DFT results

trigonal AgCuAl₃ in No. 164, (112̄0) facet, 8.4 Å slab; optPBE-vdW; calculated energy gap: 0.00 eV
tetragonal Mg₂La₃In in No. 123, (110) facet, 13.8 Å slab; HSE06; calculated energy gap: 0.00 eV